Computed values

The (100) surface of TiWCu (P4/nmm) (7.8 Å film) was studied in EAM (force field), where its surface energy equals 2.1 J/m².